Calculated properties

tetragonal CdMgZn2Se4 in P-42m, tetragonal
functional: GLLB-SC
electron effective mass: 0.14 m_e